DFT results

the gas-phase dissociation BBr2I⁻ → BBrI + Br⁻ | ωB97M-V//ωB97X-D3(BJ) (remark: not checked against measurements) | dissociation energy at 0 K 1.94 eV
gas-phase dissociation GaMe2(OSiMe3)⁻ → GaMe(OSiMe3)⁻ + CH3 | ωB97M-V//ωB97X-D3(BJ) (remark: not checked against measurements) | dissociation energy at 0 K 1.72 eV
(CF3CO)2O⁻(g) → CF3CO2⁻(g) + CF3CO(g), parent molecule: trifluoroacetic anhydride | ωB97M-V//ωB97X-D3(BJ) (remark: not checked against measurements) | dissociation energy at 0 K 0.70 eV
gas-phase formation of NH2⁺ from Zn(NH2)⁺ by elimination of atomic Zn | ωB97M-V//ωB97X-D3(BJ) (remark: not checked against measurements) | dissociation energy at 0 K 4.15 eV
reaction BH2(AsH3)⁺(g) → BH2(g) + AsH3⁺(g) | ωB97M-V//ωB97X-D3(BJ) (remark: not checked against measurements) | dissociation energy at 0 K 4.30 eV
the gas-phase dissociation MoCl5(OMe2)⁺ → MoCl5 + Me2O⁺ | ωB97M-V//ωB97X-D3(BJ) (remark: not checked against measurements; far from the other functionals) | dissociation energy at 0 K 1.47 eV
gas-phase dissociation TiCl2(OMe)2⁻ → TiCl(OMe)2⁻ + Cl | ωB97M-V//ωB97X-D3(BJ) (remark: not checked against measurements; a ground state's spin is unsure) | dissociation energy at 0 K 5.18 eV
dissociation of gaseous CF3CHO⁺ into CF3CO and H⁺, parent molecule: trifluoroacetaldehyde | ωB97M-V//ωB97X-D3(BJ) (remark: not checked against measurements) | dissociation energy at 0 K 6.33 eV